Simulation summary

freestanding ZnO thin film with (100) surfaces and 6 cation layers derived from the Fm-3m rocksalt structure, adsorbate-free by one-shot HSE06 on r2SCAN+rVV10 orbitals and geometries (remark: not checked against measurements) -> surface energy σ (mean of both faces) 0.66 J m⁻², energy referenced to the bulk hexagonal wurtzite (P63mc) crystal 380.8 meV per cation, energy of the crystal that it was cut from relative to the bulk wurtzite (P63mc) phase 256.7 meV per cation
tetragonal Pt2Si(211) in I4/mmm, outer planes as cut: Si/Pt/Pt/Si at depths of 0.0/0.4/1.3/1.7 Å, axes: 4.0 × 4.0 × 6.0 Å by r2SCAN+rVV10//rev-vdW-DF2 (remark: not checked against measurements) -> surface energy σ (at mid-range chemical potentials) 2.14 J m⁻²
tetragonal Al3Zr(101) in I4/mmm, outer planes as cut: Al/Al/Al/Zr at depths of 0.0/0.5/1.0/1.5 Å, axes: 4.0 × 4.0 × 17.3 Å by optB88-vdW//rev-vdW-DF2 (remark: not checked against measurements) -> surface energy σ (at mid-range chemical potentials) 1.80 J m⁻²
freestanding HfO2 membrane with (010) faces and 6 cation layers, derived from the centrosymmetric Pbcn polymorph, indices based on a 4.9 × 5.7 × 5.2 Å unit cell, bare surfaces by r2SCAN+rVV10 (remark: not checked against measurements) -> surface energy σ (mean of both faces) 1.74 J m⁻², ΔE vs. bulk monoclinic (P21/c) 582.7 meV per cation, E(parent bulk) − E(monoclinic P21/c bulk) 120.4 meV per cation, abs(E_vac(top face) − E_vac(bottom face)) 0.00 eV
isolated slab of 4 cation layers cleaved from bulk rutile SnO2 (P42/mnm) along the (101) plane, adsorbate-free by PBEsol on r2SCAN+rVV10 geometries (remark: not checked against measurements) -> surface energy σ (mean of both faces) 1.55 J m⁻², relative energy with respect to the bulk rutile phase (P42/mnm) 657.7 meV per cation, abs(E_vac(top face) − E_vac(bottom face)) 0.00 eV
a free-standing (01-12) film of 8 cation layers cut from α (corundum, R-3c) Al2O3, indexed on a 4.8 × 4.8 × 13.0 Å cell, with 2 HF taken up on each face per 24 Å² cell by LDA on r2SCAN+rVV10 geometries (remark: not checked against measurements) -> surface energy σ (mean of both faces, relative to the crystal and free HF at 0 K) -1.03 J m⁻², relative energy (bulk R-3c corundum plus free HF at 0 K taken as zero) -194.7 meV per cation, mean HF uptake energy per molecule, relative to the adsorbate-free film (negative if downhill) -2.322 eV
hexagonal VSi2(10-12) in P6222, outer planes as cut: VSi/V/VSi/Si at depths of 0.0/0.4/0.8/1.2 Å by rev-vdW-DF2 (remark: not checked against measurements) -> surface energy σ (at mid-range chemical potentials) 3.09 J m⁻², surface energy σ (Si-poor limit) 2.99 J m⁻², surface energy σ (Si-rich limit) 3.20 J m⁻²
a free-standing (001) film of 6 cation layers cut from tetragonal (P42/nmc) ZrO2, indexed on a 3.6 × 3.6 × 5.2 Å cell, with 1 × (O added as a peroxide) on each face per 26 Å² cell by r2SCAN+rVV10 (remark: not checked against measurements) -> surface energy σ (mean of both faces, relative to the crystal and free O2 at 0 K) 1.60 J m⁻², energy measured from the monoclinic (P21/c) bulk and a reservoir of free O2 at 0 K 491.1 meV per cation, E(parent bulk) − E(monoclinic P21/c bulk) 60.9 meV per cation, surface peroxide formation energy E_f per extra O atom (bare slab reference, O2 reservoir, negative if favorable) -0.078 eV, abs(E_vac(top face) − E_vac(bottom face)) 0.00 eV, IE shift vs. bare film (from bulk Ev, avg. of both faces) 0.07 eV
CuAl2 in I4/mcm, (100) surface, outer planes as cut: Al2/Al2/Cu2/Al2 at depths of 0.0/1.1/2.1/3.0 Å, axes: 6.0 × 6.0 × 4.9 Å by RPBE//rev-vdW-DF2 (remark: not checked against measurements) -> surface energy σ (at mid-range chemical potentials) 1.09 J m⁻²
cubic CoSi(301) in P213, outer planes as cut: Co/Si/Si/Si2 at depths of 0.0/0.3/0.4/0.6 Å by r2SCAN+rVV10//rev-vdW-DF2 (remark: not checked against measurements) -> surface energy σ (at mid-range chemical potentials) 2.70 J m⁻²
4-cation-layer CeO2(110) slab (fluorite, Fm-3m) in vacuum, adsorbate-free by one-shot HSE06 on r2SCAN+rVV10 orbitals and geometries (remark: not checked against measurements) -> surface energy σ (mean of both faces) 1.11 J m⁻², energy relative to the bulk cubic (fluorite, Fm-3m) phase 723.9 meV per cation
hexagonal Ru(10-11) in P63/mmc, non-reconstructed, terrace with the narrow spacing between its top two layers by PBEsol (remark: not checked against measurements) -> surface energy σ 3.35 J m⁻²